{"formula": "B4N2PAs", "sg": "P3m1", "case": "at 6 GPa", "xc": "HISS", "softest optical mode frequency at q = 0 (negative if unstable) [cm-1]": 144.9}
{"formula": "SiC2O4", "sg": "C2/c", "xc": "r2SCAN+rVV10", "mean atomic volume [Å3/atom]": 12.8}
{"formula": "Ti6Rh2MnCo3", "sg": "I4mm", "xc": "MACE-MPA-0 (machine-learned potential)", "bulk modulus [GPa]": 167}
{"formula": "AlAsS4", "sg": "I-4", "xc": "r²SCAN", "remark": "without LO-TO splitting", "maximum zone-center phonon frequency (no LO-TO splitting) [cm-1]": 455}
{"formula": "TiAgAl6", "sg": "P4/mmm", "xc": "DFT-LDA", "N(E) within ~0.2 eV of EF [states/eV per atom]": 0.600}
{"formula": "CsLaS2", "sg": "R3m", "xc": "PET-MAD-S 1.6 (machine-learned potential)", "E_form [eV/atom]": -2.22}
{"formula": "Pt3Au2Cu", "sg": "P-3m1", "case": "-1.5% uniaxial strain along [1-100]", "xc": "EAM (force field)", "softest optical mode frequency at q = 0 (negative if unstable) [cm-1]": 29.43}
{"formula": "HfRuRhIn", "sg": "F-43m", "xc": "SevenNet-0 (machine-learned potential)", "softest optical mode frequency at q = 0 (negative if unstable) [cm-1]": 77.21}
{"formula": "V5Ga", "sg": "Cmmm", "xc": "PET-OMat-S (machine-learned potential)", "mean atomic volume [Å3/atom]": 13.6}
{"formula": "Ti3MoRu2", "sg": "P4/mmm", "xc": "PET-OMat-S (machine-learned potential)", "remark": "without LO-TO splitting", "maximum zone-center phonon frequency (no LO-TO splitting) [cm-1]": 332}
{"formula": "Gd3ZrO", "sg": "P-4m2", "case": "-3% uniaxial strain along [001]", "xc": "LDA+U", "magnetic moment per atom [μB/atom]": 0.00}
{"formula": "Hg2MoWO8", "sg": "C2", "xc": "HSE06+BSE", "electron–hole binding energy of the lowest direct excitonic state [eV]": 0.674, "refractive index at 589 nm including excitonic effects": 2.353}
{"formula": "Rb4HI2Cl", "sg": "Cmmm", "xc": "vdW-DF3-opt1", "remark": "doubtful: it includes the strain energy of another functional's geometry", "mixing energy relative to Rb4HCl3 and Rb4HI3 in the Cmmm structure [meV per atom]": 47.77}
{"formula": "ZrVB4", "sg": "Immm", "case": "on the lattice of TaVB4", "xc": "DFT-LDA", "N(E) within ~0.2 eV of EF [states/eV per atom]": 0.319}
{"formula": "Ga2AlP3", "sg": "I-4m2", "case": "+1% biaxial strain in the (001) plane", "xc": "rSCAN", "theoretical minimum direct band gap [eV]": 1.947}
{"formula": "Cd4SSe2Te", "sg": "R3m", "xc": "PET-OMAD-S (machine-learned potential)", "bulk modulus [GPa]": 65}
{"formula": "Cd3Hg2S4Te", "sg": "Imm2", "case": "at 2 GPa", "xc": "Stillinger-Weber (force field)", "mean atomic volume [Å3/atom]": 25.7}
{"formula": "Mg5Au", "sg": "P4/mmm", "xc": "DFT-LDA", "remark": "without LO-TO splitting", "maximum zone-center phonon frequency (no LO-TO splitting) [cm-1]": 265}
{"formula": "CuZn3Te4", "sg": "P-43m", "case": "-1% biaxial strain in the (110) plane", "xc": "r²SCAN", "N(E) within ~0.2 eV of EF [states/eV per atom]": 0.490, "E_strained − E_unstrained [meV per atom]": 1.387, "average in-plane stress (tensile positive) [GPa]": -0.847}
{"formula": "FePdCu2", "sg": "P4mm", "xc": "HSE", "theoretical E_gap [eV]": 0.00}
{"formula": "Ni4Ag", "sg": "C2/m", "xc": "GGA-PBEsol", "N(E) within ~0.4 eV of EF [states/eV per atom]": 1.367, "spin polarization ratio near the Fermi energy [%]": -63.27, "maximum site-projected spin moment [μB]": 0.683}
{"formula": "ZnAl2Se4", "sg": "I-42m", "case": "+2% biaxial strain in the (110) plane", "xc": "HSE", "length of lattice vector a [Å]": 5.490, "cell length c [Å]": 11.61, "theoretical density [g cm⁻³]": 4.131, "mean nearest-neighbour distance [Å]": 2.429, "minimum distance from Zn to its nearest neighbors [Å]": 2.487, "d_max from Zn to its first coordination shell [Å]": 2.492, "experimental value": "unstrained ZnAl2Se4 (I-4): density = 4.37 g/cm³ (direct experimental density, not x-ray)"}
{"formula": "CsAlS2", "sg": "C2/c", "xc": "GGA-PBEsol", "theoretical minimum direct band gap [eV]": 3.475}
{"formula": "Sr2TiNbO6", "sg": "I4/m", "xc": "BLYP", "theoretical E_gap [eV]": 0.00}